| Compound | Space group | System | Method | Surface energy σ [J m-2] |
|---|---|---|---|---|
| La3SmNi4(1 0 0) slab | #6 | no spin | r2SCAN | 0.9 |
| MgTi6Ru7(12-32) slab | #148 | - | r2SCAN | 2.9 |
| Pb11In6SnTe12I6(1 0 0) slab | #8 | - | r²SCAN+rVV10 | 0.2 |
| Cs2ZnSi4(0 2 3) slab | #70 | - | r2SCAN | 0.2 |
| TiW4C5(10-12) slab | #194 | - | r2SCAN | 3.6 |
| Nb6Ni16Ge3As4 | R-3m | (10-17) surface, no spin | r2SCAN | 1.9 |
| Hf2Zr5B4N4(10-14) slab | #160 | - | r2SCAN | 2.5 |
| CuZn2GaTe4(1 1 0) slab | #82 | - | r2SCAN | 0.5 |
| MoN2 | R-3m | (20-25) surface | r²SCAN+rVV10 | 1.5 |
| Pt6ZnAl | P4/mmm | (111) surface | r2SCAN | 1.9 |
| Zr6In2N(2 1 1) slab | #225 | - | r2SCAN | 1.7 |
| La5Nd3O12(3 2 1) slab | #199 | - | r2SCAN | 1.2 |